First-principles data

InSbTe3 (R3m), free-standing 2D crystal, 2 layers thick by PBE+D3(BJ) (remark: doubtful) => ionization energy 4.51 eV
InScO3 (R3c), (11-20) slab, 8.2 Å thick layer by PBE => ionization energy 6.54 eV
PbSnO2 (P4mm), free-standing 2D crystal, 2 layers thick by rev-vdW-DF2 (remark: doubtful) => ionization energy 5.61 eV
BN (Fmm2), free-standing 2D crystal, 2 layers thick by r2SCAN => ionization energy 5.97 eV
MgSiO3 (C2/m), (100) slab, 10.4 Å thick layer by PBE => ionization energy 6.52 eV
orthorhombic tridymite (SiO2) (C222_1), (110) slab, 13.2 Å thick layer by r2SCAN => ionization energy 6.78 eV; vs measured: SiO2 (amorphous): ionisation energy 9.4 eV
CdZnSe2 (P3m1), (11-20) surface, 8.4 Å film by PBE => ionization energy 5.83 eV
Si2AsP, free-standing 2D crystal by HSE06 (remark: doubtful) => ionization energy 6.08 eV
GaSe, sheet by r2SCAN => ionization energy 6.04 eV
CuInSSe (Cc), (010) surface, 12.2 Å film by PBE => ionization energy 5.02 eV
LiAg2Br3 (Cmmm), (100) slab, 8.4 Å thick layer by PBE => ionization energy 5.00 eV
In2Si2O7 (C2/m), (110) surface, 15.4 Å film by LDA => ionization energy 7.60 eV
SnPt4Se10 (C2/m), free-standing 2D crystal, 1L by LDA => ionization energy 5.71 eV
BeZn2S2Te (Imm2), (010) slab, 7.8 Å thick layer by r2SCAN => ionization energy 5.05 eV
CdZnTe2 (I-42d), (110) slab, 6.7 Å thick layer by PW91 => ionization energy 5.26 eV
Ga4AlAs5 (Cm), (11-20) slab, 8.1 Å thick layer by r2SCAN => ionization energy 5.30 eV
gray tin (Sn), (001) slab, 13.1 Å slab, dangling bonds saturated with H by PBEsol => ionization energy 4.64 eV
MgZn4S5 (Imm2), (100) slab, 3.8 Å thick layer by HSE06@PBE => ionization energy 7.06 eV
Sb4SeTe5, neutral Te vacancy (V_Te) (site 2 of 3) in a sheet, supercell size: 20 atoms by r2SCAN (remark: doubtful) => ionization energy 4.76 eV
zinc blende CdO, (110) slab, 5.4 Å thick layer by r2SCAN => ionization energy 5.66 eV
InAlPAs (R3m), (11-20) slab, 6.1 Å thick layer by HSE06 => ionization energy 5.65 eV
K2PtH4 (I4/mmm), (100) slab, 11.4 Å thick layer by PBEsol => ionization energy 4.93 eV
AlGa7Te4Se4, free-standing 2D crystal by PBE (remark: doubtful) => ionization energy 5.03 eV
InGaS2 (R3m), free-standing 2D crystal, 4 layers thick by LDA (remark: doubtful) => ionization energy 6.32 eV
Bi2Sb2Se3Te3, neutral Te vacancy (V_Te) (next to 3 Sb) in a sheet, supercell size: 20 atoms by r2SCAN (remark: doubtful) => ionization energy 4.98 eV
Sn3SSe5, neutral Se vacancy (V_Se) (site 2 of 5) in a sheet, supercell size: 27 atoms by PBEsol (remark: doubtful) => ionization energy 4.93 eV
Si2N2O (Cmc21), (110) surface, 14.1 Å film by PBEsol => ionization energy 6.76 eV
MgSbSe3 (R-3), free-standing 2D crystal, 1L by PBE+D3(BJ) => ionization energy 5.88 eV
Cd2ZnS3 (C2), (100) surface, 6.0 Å film by PBEsol => ionization energy 5.96 eV
GeSb2Se2Te2 (R3m), free-standing 2D crystal, 1L by r²SCAN+rVV10 (remark: doubtful) => ionization energy 5.15 eV
1T-HfS2 (P-3m1), sheet, 3 layers by LDA => ionization energy 6.36 eV
Ge3Sn (P3m1), (11-20) slab, 8.3 Å slab, dangling bonds saturated with H by r2SCAN => ionization energy 4.76 eV